| crystal | space group | system | functional | remark | result |
|---|---|---|---|---|---|
| ZrCp(NMe2)3 adsorbed on bare In0.5Ga0.5As(110) | - | coverage 0.51 per nm², intact | rev-vdW-DF2//r2SCAN+rVV10 | the same calculation in r2SCAN+rVV10 missed its lab check; the alloy is an ordered stand-in | electronic adsorption energy ΔE_ads, exothermic negative -1.19 eV |
| Si(100)-(2×1), with one Cl on each dimer atom | - | etch step (*O)(*Si)(*SiCl)SiCl + HCl(g) → (*O)(*Si)SiCl2 + *SiHCl (HCl breaking the Si-Si dimer bond; O inserted in one of its back bonds), 1.18 nm² cell | HSE06-D3(BJ)//r2SCAN+rVV10 | not checked against measurements | adsorption energy ΔE_ads of the unreacted species (more negative = more strongly bound) -0.17 eV; energy of reaction (infinitely separated reactants to product) -0.57 eV |
| H/AlN(0001), with the reaction site excluded from the H coverage | - | reaction C2H5* → H* + C2H4(g) (β-hydride elimination; the group's β H atom goes to a surface Al atom that is two bonds from its site) at two neighbouring top atoms (Al-C2H5 and Al-H), H-covered to 0.75 monolayer, 1.00 nm² periodic surface cell | transition-state theory on RPBE//r2SCAN+rVV10 | not checked against measurements; the products lie above the transition state | log₁₀ of the first-order rate constant for barrier crossing at 1100 °C, in s⁻¹ 10.5; log₁₀ of the first-order rate constant for barrier crossing at 1350 °C, in s⁻¹ 11.0; log₁₀ of the first-order rate constant for barrier crossing at 1600 °C, in s⁻¹ 11.4 |
| the reactant complex of the gas-phase insertion SiH2Cl2 + GeH2 → GeH3SiHCl2 | - | singlet | ωB97X-D3(BJ) | - | length of the Si–H bond that is cleaved in the reaction 1.47 angstrom; Mayer bond order for the silicon–hydrogen bond that undergoes cleavage in the reaction 0.95; Si-Ge bond distance (bond that forms during the reaction) 3.41 angstrom; MBO of the Si–Ge bond that forms in the reaction 0.09; Ge-H bond distance (bond that forms during the reaction) 3.42 angstrom; MBO of the Ge–H bond that forms in the reaction 0.00 |
| (111) surface of platinum covered by one quarter of a monolayer of sulfur | - | - | DFT-PBEsol | the added element's arrangement is assumed | work function φ 5.07 eV |
| zincblende GaSb | - | H_Sb, charge q = 0, off-site relaxation of H, quasi-interstitial beside the vacant site | r2SCAN + T-matrix | not checked against measurements; rough, as an atom is too loosely held to be harmonic | lowest resonance frequency of phonon scattering from scattering phase shifts, sharp and broad resonances alike 1.2 THz |
| amorphous In-Zn-O with In:Zn = 5:1 | - | In atom (bonded to 6 O; 3.64 Å from the defect) at an O vacancy holding two H (charge +2; as one H on metal and a hydroxyl; the missing O was bonded to 2 In and 1 Zn; nearest metals Zn at 1.9 Å, In at 2.3 Å, In at 2.5 Å, Zn at 2.7 Å and In at 3.4 Å) | HSE06 on r2SCAN geometries | such values missed their lab check, which had only other elements; a learned potential made the glass | QCC C_Q for In-115 175 MHz |
| bare Cu2O(111) surface | - | O atom (in C4H10AlO; bonded to C and Al) of reacted AlMe2(OiPr) (split into C4H10AlO (on Cu and O) and CH3 (on O)), at a coverage of 0.81/nm² | HSE06 ΔSCF on r2SCAN+rVV10 geometries | its lab check passed, but had no case like this; another termination may be more stable; the surface is metastable, as it has a lower form; includes a rearrangement of the slab; other products may be lower | O 1s binding energy (referenced to the vacuum level of the adsorbate-free surface, calibrated to one measured line) 536.11 eV; O 1s core-level shift with respect to the substrate line 0.44 eV |
| ordered Hf0.5Zr0.5O2 | Pc | Fe_Hf, overall spin moment 4 μB when the defect charge is +2, 5 μB when it is +1, metastable arrangement when it is +2 | DD-r2SCAN | the same atoms are lower as another defect; may be a broken-symmetry spin state; the spin is unsure; the host also self-traps holes; such values missed their lab check | vertical photoionization energy for hole emission from charge state +2 2.08 eV |
| cubic Ni | Fm-3m | free-standing (111) slab, 1.4 nm thick,, 7-atomic-layer film with current flowing along [10-1] at 300 K | RPBE on rescaled PBEsol geometries | not checked against measurements | ballistic-limit G/W 28.2 G₀/nm; ballistic conductance per unit cross-sectional area 1.52 ×10¹⁵ S/m²; ballistic conductance per unit area relative to bulk 0.872; bulk-normalized conductivity (CRTA, same τ as bulk) 0.862; majority-spin fraction of the ballistic conductance 33 % |
| V_O complex with 2 N replacing 2 neighboring O, near the a-HfO2/a-InGa3Zn2O8 interface | - | 0.7 angstroms inside the InGa3Zn2O8 (amorphous) from interface 1 | TASK | one site in one model; a metastable level in HSE06; the glass itself may hold the carrier; involves a charge at which two N have bonded as N2 or its anion; the defect moves or rebonds away from this site; includes a wider rearrangement of the stack; the same calculation in HSE06 missed its lab check | thermodynamic transition level ε(+5/+4) relative to the valence band maximum of amorphous InGa3Zn2O8 2.15 eV; thermodynamic transition level ε(+4/+3) relative to the valence band maximum of amorphous InGa3Zn2O8 1.73 eV |
| clean (111) surface of copper | - | C atom (bonded to 2 H, O and C; one of 2 alike) of intact adsorbed ethylene glycol, at a coverage of 1.14/nm² | PBEsol ΔSCF on r2SCAN+rVV10 geometries | not checked against measurements | core-level C 1s binding-energy shift (relative to C bonded to 2 H, O and C in gaseous glycol, a mean over 2 such atoms, after adding the adsorbate-free surface's work function) -1.46 eV |
| a 3-atom In cluster on Mo(110), with half a layer of O in threefold hollows (2×1) | - | lowest form found, unreacted with the surface | RPBE | the same calculation in r2SCAN+rVV10 missed its lab check | cluster binding energy per atom vs. separated adatoms on the surface (positive = bound) 0.01 eV; adatom detachment energy (one atom, final state an isolated adatom) -0.01 eV; binding energy per atom relative to free atoms (positive = bound) 2.05 eV |
| B4 Al0.67Sc0.33N with 2.08% P occupancy of the anion site | - | unstressed, one Al32Sc16PN47 SQS, uniform polarity inversion across the flat-layer hexagonal state | HSE06 on r2SCAN+rVV10 geometries | - | calculated electronic band gap (at the transition state) 2.41 eV |
| a-Ga2O3 | - | O atom (bonded to 3 Ga; 2.94 Å from the defect) at an O vacancy (charge +2; the missing O was bonded to 3 Ga; nearest metals Ga at 1.8 Å, Ga at 2.1 Å, Ga at 2.4 Å, Ga at 2.8 Å and Ga at 3.3 Å) | LAK on r2SCAN geometries | such values missed their lab check; a learned potential made the glass; the structure isn't a minimum in HSE06; includes a lasting rearrangement of the glass; the sign means little, as η is near 1 | electric quadrupole coupling constant C_Q of the O-17 nucleus 4.26 MHz |
| gas-phase dissociative ionization e⁻ + Ni(vtms)(CO)3 → Ni(CO)3 + SiMe3(vinyl)⁺ + 2 e⁻ | - | vtms: vinyltrimethylsilane | PBE0-D3(BJ)//ωB97X-D3(BJ) | not checked against measurements; the double hybrid and the other functionals disagree | thermodynamic energy threshold E_thr at 0 K 9.70 eV |
| F diffusion along the (11-22)[1-100] symmetric tilt grain boundary in hcp Ru | - | - | DFT (r2SCAN) | this method missed its lab check | diffusion barrier of interstitial F along [1-100] 1.40 eV; diffusion barrier of interstitial F along [11-2-3] 0.67 eV |
| iPrOH adsorbed on bare bixbyite In2O3(111) | - | undissociated, 0.56 molecules/nm² | r2SCAN+rVV10 | - | net atoms-in-molecules (Bader) charge on the adsorbate 0.02 e; vacuum level shift upon adsorption -0.46 eV |
| luzonite-type Ga0.75Al0.25As | - | B_i, chemically ordered alloy, elemental reservoirs (Δμ_i = 0 for all species) | r2SCAN with HSE06 band edges | a lower state may be missing; not checked against measurements | defect formation energy with E_F halfway between the VBM and CBM 3.97 eV; energetically most favorable charge state, Fermi level halfway between VBM and CBM 1 e |
| GeCl4 adsorbed on bare monoclinic ZrO2(-111) | - | coverage 0.75 per nm², intact | r2SCAN+rVV10 | at best metastable, as a reacted form is lower in r2SCAN+rVV10 | shortest bond from adsorbate Cl to surface Zr 2.61 angstrom; shortest bond from adsorbate Ge to surface O 1.74 angstrom; largest adsorption-induced change in Ge-Cl bond length 0.380 angstrom |
| hexagonal NTa | P-6m2 | interstitial Cl diffusion, in its stable configuration Cl displaces N and occupies its site, along [001], where diffusion is fastest, HCl and H2 partial pressures of 1 bar each, dilute limit assumed, compound formation neglected | r2SCAN+rVV10 + harmonic transition-state theory on rescaled r2SCAN geometries and vibrations | not checked against measurements; the small cell strains the interstitial, raising its energy; the small cell strains the saddle, raising its energy; a lower path may have been missed; reaching this path from the most stable site may cost more | log₁₀ of the permeability Φ (atoms m⁻¹ s⁻¹) at 100 °C -174.1; log₁₀ of the permeability Φ (atoms m⁻¹ s⁻¹) at 400 °C -88.9; log₁₀ of the permeability Φ (atoms m⁻¹ s⁻¹) at 800 °C -49.4 |
| the transition state for diffusion of H into the stepped Ir(211) surface | - | the most weakly bound atom of an adsorbed layer of 15.1 H atoms/nm² (11 per cell), with the others left on the surface, between its most stable site on the surface and that up to 2.15 Å deep | rev-vdW-DF2 | - | Δz of H from the topmost clean-surface atoms (positive outward) -1.42 angstrom; shortest H–Ir distance 1.72 angstrom; distance from H to its nearest H neighbor in the adlayer 2.58 angstrom; atoms-in-molecules (AIM) charge of hydrogen -0.10 e |
| reaction SiH3N(CH3)2* → N(CH3)2* + SiH3* on Ni-terminated δ-Ni2Si(100) (axes b < a < c) precovered with 3.8 N(CH3)2 per nm² | - | lateral cell area: 1.05 nm² | harmonic transition-state theory on r2SCAN+rVV10//rev-vdW-DF2 | the same calculation in rev-vdW-DF2 missed its lab check on clean surfaces' barriers; the surface itself rearranges; the layer rearranges into a higher form than its reference, and a lower one may exist; the barrier may be too high, as the path starts above the reactants' lowest state; may include the slab's own magnetism; may be too fast, as any rise to the separated fragments isn't counted | log10(k_1/s⁻¹), forward step, T = 200 °C -8.0; log10(k_1/s⁻¹), forward step, T = 300 °C -4.6; log10(k_1/s⁻¹), forward step, T = 400 °C -2.3 |
| alpha-Al2O3 | R-3c | (Mg_Al–N_O) defect complex, charge +3, spin 1/2, about C1 symmetry, nucleus: Al with 6 O at 1.79 to 2.15 Å, 2.56 Å from the atom with the most spin | PBEsol on HSE06 geometries | the isotropic part lacks core polarization | ²⁷Al isotropic hyperfine coupling constant 3.00 MHz; ²⁷Al anisotropic hyperfine constant b (A∥ = a + 2b) 1.36 MHz |